First-principles data

Si₄GeSn₃ in P2 | DFT-LDA | electronic density of states near the Fermi level (within about 0.2 eV): 0.041 states/eV per atom
Ag₂PdSn in Pm, -2% (001) biaxial strain | GGA-PBE | volume per atom: 18.0 A^3/atom